Calculated properties

Co5Pd3 (space group P-6m2, no. 187), -0.5% uniaxial strain along [0001] by GGA-PBE -> N(E) within ~0.2 eV of E_F 1.081 states/eV per atom, spin polarization near E_F -57.57 %, highest spin magnetic moment among all atomic sites 1.855 Bohr magnetons, strain energy 0.269 meV/atom, σ_uniaxial (tensile > 0) -1.317 GPa
SnSiO4 (space group Pmma, no. 51), at 3 GPa by r²SCAN -> volume per atom 21.6 Å3/atom
Zn5SSe2Te2 (space group Imm2, no. 44), -2.4% uniaxial strain along [100] by r²SCAN -> calculated energy gap 1.42 eV
Cs2AgInBr3Cl3 (space group Cmcm) by PET-OMAD-S (machine-learned potential) -> incompressibility 27 GPa